First-principles data

r2SCAN gives the tetragonal (P42/nmc) phase of HfO2 doped with Sc on 6.25% of cation sites, with 1.56% of the O sites vacant for charge compensation (clamped to the polar phase's (001) plane at -1% biaxial strain, in its own lowest orientation, one quasi-random Hf30Sc2O63 cell) (remark: not checked against measurements) a shortest edge of the pseudocubic cell of 4.980 Å, a middle edge of the pseudocubic cell of 5.079 Å and a longest edge of the pseudocubic cell of 5.188 Å. ωB97X-D3(BJ) predicts that the gas-phase reaction MoO2Br2 + B(OH)(OSiH3)2 → MoO2(OB(OSiH3)2)Br + HBr (second reactant: a molecular model of boron's hydroxyl; surface modeled: silica) has a Mo-Br distance (reacting bond in the first reactant) of 2.38 Å, a Mo-Br Mayer bond order (reacting bond in the first reactant) of 1.03, a Hirshfeld charge on the Mo in the first reactant of 0.83 e, a H-O distance (reacting bond in the second reactant) of 0.96 Å and a H-O Mayer bond order (reacting bond in the second reactant) of 0.91. r²SCAN+rVV10 predicts that a free-standing HfO2 slab (parent phase: polar orthorhombic Pca21, orientation: (001), cation layers: 4) (polar axis c, with 2 H2O taken up on each face and 1 × (H⁺ taken off on the positive face and H⁺ added on the negative face) per 26 Å² cell) (remark: not checked against measurements; sensitive to the arrangement of H; the k-mesh can miss a band edge) has an ionisation energy (polarization's positive face) of 6.03 eV, an ionisation energy (polarization's negative face) of 5.47 eV, an electron affinity (polarization's positive face) of 1.20 eV, an electron affinity (polarization's negative face) of 0.64 eV and a calculated band gap (counting any surface states) of 4.83 eV. B2GP-PLYP-D3(BJ)//ωB97X-D3(BJ) predicts that the gas-phase dissociation HNC → NH + C (parent molecule: hydrogen isocyanide) (remark: not checked against measurements) has a bond dissociation energy at 0 K of 8.96 eV. optB88-vdW//rev-vdW-DF2 predicts that CH3O(ads) on tetragonal WSi2(112), Si termination (1.24 nm² cell) (remark: not checked against measurements) has a mean formation energy per adsorbate (0.8 per nm², against CH4(g), H2O(g) and H2(g)) of -0.49 eV, a mean formation energy per adsorbate (2.4 per nm², against CH4(g), H2O(g) and H2(g)) of -0.48 eV and a mean formation energy per adsorbate (4.8 per nm², against CH4(g), H2O(g) and H2(g)) of -0.49 eV. PBE0-D3(BJ) predicts that the gas-phase reaction SbCl2(OSiMe3) → SbCl2 + OSiMe3 has a Sb-O distance to the leaving ligand in the reactant of 1.906 Å, a total Wiberg-Mayer bond order to the leaving ligand of 0.81, a relaxed force constant of the bond that breaks of 376 N/m, a Bader charge on the leaving ligand in the reactant of -0.61 e and an electronic dissociation energy to unrelaxed fragments of 374 kJ/mol. RPBE on r²SCAN+rVV10 geometries predicts that one Cu atom on a perfect, vacancy-free 1H-MoTe2 ML sheet (freestanding) (remark: the same calculation in r2SCAN+rVV10 missed its lab check) has a binding energy (at its deepest site, against the free atom, positive if bound) of 0.84 eV and an energy relative to the free atom (at the transition state for passing through) of -0.06 eV. CCSD(T)//ωB97X-D3(BJ) gives electron-impact dissociative attachment of SiF2(NCO) gas forming SiF(NCO) and F⁻ (remark: not checked against measurements) a thermochemical threshold energy at 0 K of 1.31 eV. r²SCAN+rVV10 gives the reaction F* + H* → HF(g) (recombinative desorption) at the two atoms of one dimer (Si-F and Ge-H) on otherwise clean Si(001)-2×1 (2.36 nm² cell) (remark: its k-points omit Γ, so the gap may be too wide) a highest occupied level of the slab (before the step, relative to vacuum) of -5.40 eV, a lowest unoccupied level of the slab (before the step, relative to vacuum) of -4.77 eV and a highest occupied level of the slab (after the step, with any gaseous product gone, relative to vacuum) of -5.34 eV. optB88-vdW//rev-vdW-DF2 gives the reaction CCHNC* → CHC* + CN* on Co/Si-terminated CoSi(100) (remark: the same calculation in rev-vdW-DF2 missed its lab check) an activation barrier from the adsorbed reactant of 0.90 eV. HSE06 (relaxed in HSE06) gives a substitutional nitrogen impurity (N_O) in an amorphous oxide of In and Zn in the atomic ratio 5:1 (at an O site originally bonded to In at 2.09 Å, In at 2.14 Å, In at 2.19 Å, Fermi level at the conduction band minimum, against ½N2 and ½O2) (remark: a learned potential made the glass; not checked against measurements, and a related check on crystals missed; one site in one model) a formation energy (charge 0) of 4.77 eV and a formation energy (charge -1) of 4.73 eV. r²SCAN ΔSCF on r²SCAN+rVV10 geometries predicts that a Cl atom (bonded to Hf; one of 4 alike) of intact adsorbed HfCl4 on a-Si3N4 with 4.3 NH2/nm² and 4.3 NH/nm² (coverage 0.86 per nm²) (remark: not checked against measurements; one small patch, and a learned potential made the glass; the surface is metastable, as it has a lower form) has a core-level Cl 2p3/2 binding-energy shift (relative to Cl bonded to Hf in gaseous HfCl4) of -3.76 eV, an initial-state part of the Cl 2p3/2 shift (relative to Cl bonded to Hf in gaseous HfCl4) of -2.51 eV and a final-state (screening) part of the Cl 2p3/2 shift (relative to Cl bonded to Hf in gaseous HfCl4) of -1.25 eV. rev-vdW-DF2 predicts that the reaction Si3H8* → SiH3SiH2* + SiH3* on Si-terminated C54-TiSi2(111) precovered with 8.8 Si per nm² (1.36 nm² cell) (remark: this method missed its lab check on clean surfaces' barriers) has an activation barrier from the adsorbed reactant of 0.88 eV, a reverse activation barrier from the separately adsorbed products of 1.76 eV and an energy of the transition state relative to the gas-phase reactant of 0.37 eV. r²SCAN+rVV10 gives the reaction O-H* + HfCp(NMe2)3 → O-Hf(C5H5)(NMe2)2* + HNMe2 (HfCp(NMe2)3 = (cyclopentadienyl)tris(dimethylamido)hafnium) at a full inhibitor layer of (dimethylamino)trimethylsilane (bound by SiMe3(NMe2) + H* → SiC3H9* + C2H7N; 2.8 per nm²) on amorphous SiO2 with 4.1 OH per nm² (1.45 nm² cell) (remark: not checked against measurements; from a constrained structure, not a true saddle; one patch of a glass that a learned potential made; the slab has a lower form) a transition-state energy (relative to the separated reactants) of 1.49 eV, an activation barrier (from the adsorbed state) of 2.13 eV and a shift of the transition-state energy by the inhibitor (inhibited less uninhibited surface, each at its best site) of 3.08 eV. RPBE gives Mo self-diffusion along the coincidence interface of Mo(110) with Si-terminated 3C-SiC(111) (matched at 6:5 surface cells, rotated by 19.5°, SiC strained by 2.3% and 0.2%) (remark: the same calculation in r2SCAN missed its lab check; an idealized interface) an activation energy including any defect formation (along [-111]) of 2.28 eV, an activation energy including any defect formation (along [1-12]) of 2.40 eV and an activation energy in the easiest direction minus the bulk's of -1.67 eV. r²SCAN+rVV10 gives polar orthorhombic (Pca21) HfO2 with Co on 9.38% of the cation sites and compensating vacancies on 4.69% of the O sites (stress-free, one quasi-random Hf29Co3O61 cell) (remark: not checked against measurements) a mean optical permittivity of 4.71. HSE06 on r²SCAN geometries gives an In atom (bonded to 5 O; 3.20 Å from the defect) at an O vacancy (charge 0; the missing O was bonded to 1 In and 2 Ga; nearest metals Ga at 1.5 Å, Ga at 1.7 Å, In at 2.4 Å, In at 3.2 Å and Ga at 3.6 Å) in a-InGaZnO4 cooled at a rate of 3 × 10¹² K/s (remark: such values missed their lab check, which had only other elements; a learned potential made the glass) a quadrupole coupling C_Q of ¹¹⁵In of -179 MHz. LDA on r²SCAN+rVV10 geometries predicts that a shorted capacitor of polar (Pca21) ZrO2 (111) between Mo(111) electrodes (6 cation planes thick, bcc Mo strained to fit the film, abrupt single-domain model, polarization counted from cubic fluorite) (remark: the same calculation in r2SCAN+rVV10 missed its lab check; the electrode is strained by up to 6.8%; includes any change in the interface's bonding) has a change in the electron barrier on polarization switching (pointing away from the electrode minus toward it) of -0.27 eV. optB88-vdW//rev-vdW-DF2 predicts that the decomposition of surface-bound CH3CHCHCH2 to surface-bound CH2CHCHCH2 and hydrogen adatom on Ru(10-15) (remark: the same calculation in rev-vdW-DF2 missed its lab check) has an activation barrier from the adsorbed reactant of 0.18 eV. HSE06 predicts that a Si dangling bond (backed by one Ge, one O and one Si) near the interface of HfO2/SiO2 on Si0.5Ge0.5(001) strained to Si (0.7 Å into the Si0.5Ge0.5 from interface 1, the upper (001) face of Si0.5Ge0.5 against SiO2, total charge 0, reaction: Si• + H2 → Si-H + H) (remark: one path at one site in one model; the released atom ends up bonded, not free; this method missed its lab check) has a forward barrier of 0.90 eV, a reverse barrier of 0.72 eV and a reaction energy (final less initial state) of 0.18 eV. r²SCAN with semicore states predicts that an O atom (bonded to 3 In and 1 Ga at 1.87 to 2.35 Å) in amorphous oxide with a metal composition of In:Ga:Zn = 3:1:1 (defect-free, quenched sample 4) (remark: such values missed their lab check; a learned potential made the glass) has a quadrupole coupling C_Q of ¹⁷O of -2.99 MHz. HSE06 gives V_O defect in the interface region of a-Al2O3 on a-InGaZn4O7 (2.2 Å into the amorphous InGaZn4O7 from interface 1, at a site bonded to 4 Zn) (remark: one site in one model; a metastable level; the glass itself may hold the carrier; a lower structure may be missing; this method missed its lab check; includes rebonding) a vertical level above valence band of amorphous InGaZn4O7 (charge +1 to +2) of 0.75 eV, a relaxation energy after the vertical transition (charge +1 to +2) of 1.46 eV and a mass-weighted displacement ΔQ between the charge states (+2/+1) of 7.6 amu^½ Å. ωB97M-V//ωB97X-D3(BJ) predicts that O-atom loss on electron ionization of gaseous MoO3 (products: MoO2⁺ + O + 2 e⁻) (remark: not checked against measurements) has a thermochemical threshold energy at 0 K of 14.33 eV. r2SCAN gives an O atom (bonded to 1 In and 2 Zn; to 2 In and 2 Zn without the defect; 2.75 Å from the defect) at interstitial H (charge -1; as a hydroxyl; nearest metals Zn at 2.5 Å, Zn at 2.5 Å, Zn at 2.6 Å, In at 2.7 Å and In at 2.7 Å) in amorphous oxide with a metal composition of In:Ga:Zn = 2:1:3 (remark: such values missed their lab check; a learned potential made the glass; metals trap two of the electrons, and in HSE06 such forms are almost never as stable as charge +1; includes a lasting rearrangement of the glass) a quadrupole coupling C_Q of ¹⁷O of 4.07 MHz and a field-gradient asymmetry η of 0.17.